a-InGaZnO$_{4}$ (low density, 4.75 g/cc), O atom (neighbours Ga at 1.88 Å (which has 4 O), In at 2.07 Å (5 O), Ga at 2.14 Å (5 O), In at 2.42 Å (4 O); 3.25 Å from the defect) at an O vacancy (charge +1; the missing O was bonded to 1 In, 1 Ga and 1 Zn; nearest metals Zn at 1.9 Å, In at 2.1 Å, Ga at 2.1 Å, Ga at 3.1 Å and Zn at 3.7 Å) by r²SCAN (remark: not checked against measurements; a learned potential made the glass; this form is never the stable one in HSE06) => ¹⁷O a$_{iso}$ -40.2 MHz, ¹⁷O HFC tensor principal value of least magnitude -32.5 MHz, ¹⁷O hyperfine principal value (intermediate in magnitude) -32.7 MHz, largest-magnitude ¹⁷O A-tensor principal component -55.5 MHz